La2WMoC3 (space group Cm) | r2SCAN meta-GGA | ρλ figure of merit along the worst transport axis 34.3 ×10⁻¹⁶ Ω m²
Ba2PtInO6 (space group R-3m) | r2SCAN meta-GGA | ρλ figure of merit along the worst transport axis 94.9 ×10⁻¹⁶ Ω m² | charge-current spin polarization P_j -100 %